DFT results

Q: What does DFT (r2SCAN) give for the (111) surface of L12 Pt3Mn [Pm-3m] (6.8 Å film)?
A: The surface energy per unit area is 1.80 J/m².